Computed values

O-vacancy defect near the interface of an amorphous SiO₂ film on amorphous InGaZnO₄ (model #2), 5.4 Å into the amorphous SiO2 from interface 1, total charge 0, reaction: Si-Si + H2S → Si-SH + H-Si / r2SCAN+rVV10 (remark: one path at one site in one model; an end point may not be fully relaxed; the path dips below its start; not checked against measurements) / initial-state energy relative to the isolated neutral site and gas-phase H₂S -0.23 eV